With r2SCAN meta-GGA, we obtain for ThTi2O6 (space group C2/m) (+3% uniaxial strain along [001]) (remark: doubtful) a mean electron effective mass of 1.90 m_e. Calculations on Pb₆S₅Se (space group P-3m1) ((0001)-plane biaxial strain: +4.5%, cell clamped out of plane) with DFT-LDA yield a mean electron effective mass of 0.16 m_e. Calculations on cubic double perovskite Ba₂YNbO₆ with PW91 (remark: doubtful) yield a mean electron effective mass of 0.68 m_e. Calculations on a two-dimensional structure of WMoS₃Se (+0.8% in-plane uniaxial strain perpendicular to the shortest lattice vector) with GFN1-xTB (tight binding) yield a mean electron effective mass of 0.52 m_e. Calculations on K₃Cd₂Cl₇ (space group I4/mmm) with DFT (PBE) yield a mean electron effective mass of 0.44 m_e. Calculations on a two-dimensional structure of AgGaBr₄ with DFT (PBE) yield a mean electron effective mass of 0.68 m_e. Calculations on zinc blende InP (space group F-43m) (+1% [111] uniaxial strain) with r2SCAN+rVV10 yield a mean electron effective mass of 0.08 m_e. In experiments on unstrained InP (cubic, F-43m), the electron mass is 0.08 m_e. With r2SCAN meta-GGA, we obtain for Na₃VP₂Cl₂ (space group Fmm2) (remark: doubtful) a mean electron effective mass of 3.45 m_e.